Li2H8AsPC2O6 (space group P21) was studied in DFT (LDA) (remark: doubtful: it includes the strain energy of another functional's geometry), where its formation energy from the elements equals -1.28 eV per atom. NbWS3Se (space group P3m1) was studied in DFT-HSE06 (remark: doubtful: it includes the strain energy of another functional's geometry), where its formation energy from the elements equals -0.94 eV per atom.